Zr₆IrGa₂ (P6̄2m)
functional: r2SCAN
reflectance (450 nm): 53 %
reflectance (550 nm): 51 %
reflectance (633 nm): 53 %
reflectance (650 nm): 53 %

Fr3NaCd2F9 (P-3m1)
functional: HSE06
calculated band gap: 0.00 eV

K₂NdErSe₄ (P2/m)
functional: HSE06
remark: 4f levels left out
calculated band gap: 2.63 eV

C₁₀H₆AgNO₂ (C2/c)
functional: r2SCAN+rVV10 shifted to the HSE06 gap
refractive index at 589 nm (at 52° from a): 1.63
refractive index at 589 nm (along b): 2.01
refractive index at 589 nm (at 36° from c): 2.25

Mn₂CoPd₉ (P4/mmm)
functional: r2SCAN
volume: 14.6 Å³ per atom

TlYSe₂ (R3̄m)
functional: r2SCAN+rVV10
bulk over shear modulus: 1.72
longitudinal sound speed: 3.53 km/s
transverse sound speed: 2.02 km/s
mean sound speed: 2.24 km/s
Debye temperature: 219 K
minimum lattice thermal conductivity: 0.45 W/(m K)

LiCaCu₂Cl₆ (P1̄)
functional: r2SCAN+U
mean Bader basin volume (Li): 3.9 Å³
mean Bader basin volume (Ca): 13.1 Å³
mean Bader basin volume (Cu): 14.1 Å³
mean Bader basin volume (Cl): 30.5 Å³

Tl₂TiCl₂F₄ (C2/m)
functional: r2SCAN
electrons per atom (filled shells, Tl 6s): 1.9
band centre from the valence band top (filled shells, Tl 6s): -2.40 eV
electrons per atom (filled shells, Tl 6p): 0.5
band centre from the valence band top (filled shells, Tl 6p): -2.80 eV
electrons per atom (filled shells, Ti 3d): 1.9
band centre from the valence band top (filled shells, Ti 3d): -4.02 eV

C₂₄H₂₄BN (I4̄2m)
functional: r2SCAN+rVV10
field gradient Vzz (B): 0.04 ×10²¹ V/m²
field gradient's asymmetry (B): 0.00
quadrupole coupling size (B): 0.039 MHz
highest NQR line (B): 0.020 MHz
field gradient Vzz (N): -0.088 ×10²¹ V/m²
field gradient's asymmetry (N): 0.00

PdSb3 (Im-3)
functional: r2SCAN+rVV10
volume: 26.5 Å³ per atom

Li₂GaGeS₄ (Pmn2₁)
functional: r2SCAN
volume: 20.7 Å³ per atom

La₂Au₄Ga₃Ge (P4̄m2)
functional: r2SCAN
electrons per atom (filled shells, Ge 4p): 2.8
band centre from the Fermi level (filled shells, Ge 4p): -3.56 eV

CaCr₂(P₂O₇)₂ (P1)
functional: r2SCAN+U
formation energy: -2.60 eV per atom

HfPt2Cu (P4/mmm)
functional: r2SCAN
unscreened plasma energy of free electrons: 5.20 eV
least unscreened plasma energy over polarisations: 3.42 eV
interband onset: 0.46 eV
sunlight absorbed by an opaque piece: 48 %
daylight through a 10 nm film: 18 %
width of hyperbolic range: 0.20 eV

Ba4GeBr4 (C2/m)
functional: r2SCAN+rVV10
energy above hull: 11 meV/atom
cohesive energy: 4.02 eV/atom
density: 4.57 g/cm³

Rb₂Hg₂UBr₆ (C2/m)
functional: r2SCAN+rVV10
electrons per atom (filled shells, Rb 4p): 6.0
band centre from the valence band top (filled shells, Rb 4p): -10.78 eV
electrons per atom (filled shells, Hg 5d): 10
band centre from the valence band top (filled shells, Hg 5d): -4.88 eV
electrons per atom (filled shells, U 6d): 2.2
electrons per atom (filled shells, U 5f): 2.9

MgV₂O₄ (P1)
functional: r2SCAN+U
shear modulus: 69.7 GPa
Young's modulus: 185 GPa
Poisson ratio: 0.33
density: 4.22 g/cm³
hydrostatic bulk modulus: 177 GPa
universal anisotropy index: 0.44
expt.: MgV2O4 (magnesiocoulsonite, spinel, Fd-3m): density 4.31 g/cm³ (natural mineral)

Ti₂MnAl₃ (P6₃/mmc)
functional: r2SCAN
states at the Fermi level per eV per atom of its element (Ti 3d): 0.80
states at the Fermi level per eV per atom of its element (Mn 3d): 0.42
states at the Fermi level per eV per atom of its element (Al 3p): 0.093

BaPd₂Ag (R3̄m)
functional: r2SCAN
mean Bader charge (Ba): 1.31 e
mean Bader charge (Pd): -0.54 e
mean Bader charge (Ag): -0.23 e

TlAgYCl5 (C2/c)
functional: r2SCAN+rVV10
mean Bader charge (Tl): 0.77 e
mean Bader charge (Ag): 0.60 e
mean Bader charge (Y): 2.18 e
mean Bader charge (Cl): -0.71 e

monazite-type BiPO4 (P21/c)
functional: r2SCAN shifted to the HSE06 gap
onset of direct absorption at 1 per μm: 5.46 eV
calculated onset above band gap: 0.13 eV
onset of direct absorption at 10 per μm: 5.94 eV
direct absorption at 589 nm: 0.00 per μm
efficiency of an ideal solar cell 0.5 μm thick by direct absorption: 0.0 %

Zr₂RhZn₃ (R3̄m)
functional: r2SCAN
calculated band gap: 0.00 eV

K₄CaPu₃O₁₂ (Im3̄m)
functional: r2SCAN+U
site moments (Pu): 1.97 μB

ZrTi₃Co₄ (P4/mmm)
functional: r2SCAN
bulk modulus: 150 GPa